gaseous Nb(NtBu)H (name: (tert-butylimido)hydridoniobium) was studied in B2GP-PLYP-D3(BJ)//ωB97X-D3(BJ) (remark: not checked against measurements), where its vertical ionization potential equals 6.60 eV, its adiabatic IE equals 6.46 eV and its vertical EA equals 0.54 eV.
Within ωB97M-V//ωB97X-D3(BJ), gaseous Sn(O)Me2 (name: dimethyloxotin) (remark: not checked against measurements) is found to have a vertical ionization potential of 8.50 eV and an adiabatic electron affinity of 1.24 eV.
Within CCSD(T)//ωB97X-D3(BJ), gaseous HfF(OH)2 (name: fluorodihydroxohafnium) (remark: not checked against measurements) is found to have a vertical ionization potential of 7.15 eV, an adiabatic IE of 6.93 eV, a vertical EA of 0.67 eV, an adiabatic electron affinity of 0.77 eV and an anion vertical electron detachment energy (VEDE) of 1.28 eV.
gaseous RhI4 (name: rhodium tetraiodide) was studied in ωB97M-V//ωB97X-D3(BJ) (remark: not checked against measurements; unsure, as CCSD(T) disagrees; spin-contaminated), where its vertical ionization potential equals 8.88 eV.
Within B2GP-PLYP-D3(BJ)//ωB97X-D3(BJ), gaseous Sn(NEtMe)4 (name: tetrakis(ethylmethylamido)tin) (remark: not checked against measurements) is found to have a vertical ionization potential of 7.45 eV, an adiabatic IE of 6.84 eV, an adiabatic electron affinity of 0.29 eV and an anion vertical electron detachment energy (VEDE) of 1.62 eV.
Within PBE0-D3(BJ)//ωB97X-D3(BJ), gaseous Ge(SiH3)2 (name: bis(silyl)germanium) is found to have a vertical ionization potential of 8.49 eV.
gaseous BiCl3 (name: bismuth trichloride) was studied in r2SCAN-D4//ωB97X-D3(BJ) (remark: not checked against measurements), where its vertical ionization potential equals 10.52 eV, its adiabatic IE equals 10.31 eV, its vertical EA equals 1.51 eV, its adiabatic electron affinity equals 2.35 eV and its anion vertical electron detachment energy (VEDE) equals 3.70 eV.
gaseous PHMe2 (name: dimethylphosphine) was studied in B2GP-PLYP-D3(BJ)//ωB97X-D3(BJ), where its vertical ionization potential equals 8.93 eV.
Within PBE0-D3(BJ)//ωB97X-D3(BJ), gaseous MgF(NH2) (name: amidofluoromagnesium) (remark: not checked against measurements) is found to have a vertical ionization potential of 9.17 eV, an adiabatic IE of 8.89 eV, a vertical EA of 0.21 eV, an adiabatic electron affinity of 0.54 eV and an anion vertical electron detachment energy (VEDE) of 1.13 eV.
gaseous Se(NH2)(NEtMe) (name: amido(ethylmethylamido)selenium) was studied in CCSD(T)//ωB97X-D3(BJ) (remark: not checked against measurements), where its vertical ionization potential equals 8.52 eV.
Within PBE0-D3(BJ)//ωB97X-D3(BJ), gaseous InCp (name: (cyclopentadienyl)indium) (remark: not checked against measurements) is found to have a vertical ionization potential of 8.41 eV and an adiabatic IE of 7.74 eV.
Within CCSD(T)//ωB97X-D3(BJ), gaseous N2H2 (name: diazene) is found to have a vertical ionization potential of 10.15 eV and an adiabatic IE of 9.57 eV.
gaseous MgI(NH2) (name: amidoiodomagnesium) was studied in ωB97M-V//ωB97X-D3(BJ) (remark: not checked against measurements), where its vertical ionization potential equals 9.07 eV, its adiabatic IE equals 8.83 eV, its vertical EA equals 0.14 eV, its adiabatic electron affinity equals 0.66 eV and its anion vertical electron detachment energy (VEDE) equals 1.36 eV.
Within PBE0-D3(BJ)//ωB97X-D3(BJ), gaseous Hf(OtBu)3 (name: tris(tert-butoxo)hafnium) (remark: not checked against measurements) is found to have a vertical ionization potential of 5.94 eV, an adiabatic IE of 5.58 eV, a vertical EA of 0.24 eV, an adiabatic electron affinity of 0.30 eV and an anion vertical electron detachment energy (VEDE) of 0.37 eV.
gaseous Y(MeCp)2 (name: bis(methylcyclopentadienyl)yttrium) was studied in ωB97M-V//ωB97X-D3(BJ) (remark: not checked against measurements), where its vertical ionization potential equals 4.58 eV and its adiabatic IE equals 4.56 eV.
Within ωB97M-V//ωB97X-D3(BJ), gaseous RuCl(CO)3 (name: tricarbonylchlororuthenium) (remark: not checked against measurements) is found to have a vertical ionization potential of 9.14 eV, an adiabatic IE of 8.06 eV, a vertical EA of 2.35 eV and an anion vertical electron detachment energy (VEDE) of 3.46 eV.
Within r2SCAN-D4//ωB97X-D3(BJ), gaseous Ti(NCO)(OMe)3 (name: (isocyanato)trimethoxotitanium) (remark: not checked against measurements) is found to have a vertical ionization potential of 9.20 eV, an adiabatic IE of 9.05 eV, a vertical EA of 0.00 eV, an adiabatic electron affinity of 0.64 eV and an anion vertical electron detachment energy (VEDE) of 1.35 eV.
gaseous GeCl3(OMe) (name: trichloro(methoxy)germane) was studied in ωB97M-V//ωB97X-D3(BJ) (remark: not checked against measurements), where its vertical ionization potential equals 11.13 eV, its adiabatic IE equals 10.25 eV, its vertical EA equals 0.08 eV, its adiabatic electron affinity equals 1.63 eV and its anion vertical electron detachment energy (VEDE) equals 3.35 eV.
gaseous SiH3(hmds) (name: (bis(trimethylsilyl)amino)silane) was studied in B2GP-PLYP-D3(BJ)//ωB97X-D3(BJ) (remark: not checked against measurements), where its vertical ionization potential equals 8.88 eV and its adiabatic IE equals 8.34 eV.
Within ωB97M-V//ωB97X-D3(BJ), gaseous Zr(SH) (name: (sulfanyl)zirconium) (remark: not checked against measurements; a ground state's spin is unsure; the neutral has a lower form) is found to have a vertical ionization potential of 6.41 eV, an adiabatic IE of 6.30 eV and a vertical EA of 1.06 eV.
Within B2GP-PLYP-D3(BJ)//ωB97X-D3(BJ), gaseous AlMe(OH) (name: hydroxo(methyl)aluminium) (remark: not checked against measurements) is found to have a vertical ionization potential of 7.41 eV, an adiabatic IE of 6.55 eV, a vertical EA of 0.73 eV, an adiabatic electron affinity of 0.97 eV and an anion vertical electron detachment energy (VEDE) of 1.19 eV.
gaseous SiMe3(NH2) (name: aminotrimethylsilane) was studied in r2SCAN-D4//ωB97X-D3(BJ) (remark: not checked against measurements), where its vertical ionization potential equals 8.82 eV and its adiabatic IE equals 8.44 eV.
gaseous Mo(CO)2 (name: dicarbonylmolybdenum) was studied in CCSD(T)//ωB97X-D3(BJ) (remark: a ground state's spin is unsure), where its vertical ionization potential equals 7.46 eV.
Within ωB97M-V//ωB97X-D3(BJ), gaseous PdH2 (name: palladium dihydride) (remark: not checked against measurements; a species has a lower, rearranged form) is found to have a vertical ionization potential of 9.24 eV, an adiabatic ionization potential with rearrangement of the cation of 6.51 eV, a vertical EA of 2.06 eV and an adiabatic electron affinity of 2.28 eV.